Computed values

Q: What does HSE give for Ti₃C [Cmmm]?
A: The enthalpy of formation is -0.5 eV/atom.

Task: estimate the HSE result for Au₂SnGeTe₄ [Fmm2].
Answer: enthalpy of formation -0.1 eV/atom

Task: estimate the r²SCAN result for ordered SrSe₁.₅S₁.₅ [P1].
Answer: enthalpy of formation -1.2 eV/atom

Task: estimate the vdW-DF2 result for ordered In₀.₅Al₀.₅O [P6₃/mmc].
Answer: enthalpy of formation -2.3 eV/atom

Task: estimate the r²SCAN result for BaSrWMoO₈ [I4̄].
Answer: enthalpy of formation -2.8 eV/atom

Q: What does GGA-PBEsol give for SrCa2LiN [P4/mmm]?
A: The enthalpy of formation is -0.4 eV/atom.

Task: estimate the GGA-PBEsol result for CdMg3O4 [P-4m2].
Answer: enthalpy of formation -2.2 eV/atom

Q: What does DFT-LDA give for Ga2Ge2O7 [C2/m]?
A: The enthalpy of formation is -2.0 eV/atom.